Task: estimate the PET-OMat-S (machine-learned potential) result for the (100) surface of Sc5SiTe4 (space group I4/m) (18.2 Å film).
Answer: surface energy γ 0.7 J m⁻²

Q: What does LDA give for the (010) surface of W2GeSi3 (space group Immm) (4.0 Å film) (remark: doubtful: it includes the strain energy of another functional's geometry)?
A: The surface energy γ is 2.5 J m⁻².

Task: estimate the WC result for the (001) facet of Pd₁₂Mo (space group Im3̄, no. 204) (11.0 Å slab) (remark: doubtful: it includes the strain energy of another functional's geometry).
Answer: surface energy γ 2.1 J m⁻²

Q: What does HSE give for the (100) surface of La4HfAs5 (space group I4) (9.4 Å film) (remark: doubtful: it includes the strain energy of another functional's geometry)?
A: The surface energy γ is 0.9 J m⁻².

Q: What does HSE12s give for the (101̄0) facet of Ga₄NiRu₂La (space group R3̄m, no. 166) (4.8 Å slab) (remark: doubtful: it includes the strain energy of another functional's geometry)?
A: The surface energy γ is 1.5 J m⁻².

Q: What does MS1 give for the (010) facet of InAgSTe (space group Cc, no. 9) (4.3 Å slab) (remark: doubtful: it includes the strain energy of another functional's geometry)?
A: The surface energy γ is 0.3 J m⁻².

Q: What does r2SCAN+D4 give for the (010) facet of Al₂InP₃ (space group Cc, no. 9) (17.8 Å slab)?
A: The surface energy γ is 1.0 J m⁻².

Task: estimate the GGA-PBEsol result for the (112̄0) facet of Al₆CuNiPt₂ (space group P3m1, no. 156) (6.2 Å slab).
Answer: surface energy γ 1.6 J m⁻²

Q: What does GGA-PBEsol give for the (101) surface of Co2Fe (space group I4/mcm) (6.8 Å film)?
A: The surface energy γ is 2.3 J m⁻².

Q: What does GGA-PBEsol give for the (010) surface of Ga2AlAsSe3 (space group Cm) (7.7 Å film) (remark: doubtful: the cells may differ in a second way, such as a distortion that only some of them made, so their differences needn't come from the stated change)?
A: The surface energy γ is 0.4 J m⁻².

Task: estimate the r2SCAN+SOC result for the (110) surface of La3AuZn2 (space group P4/mmm) (7.9 Å film) (remark: doubtful: it includes the strain energy of another functional's geometry).
Answer: surface energy γ 0.9 J m⁻²

Task: estimate the GGA-PBEsol result for the (010) facet of ZnMg₃Ca (space group P2₁/m, no. 11) (8.5 Å slab).
Answer: surface energy γ 0.8 J m⁻²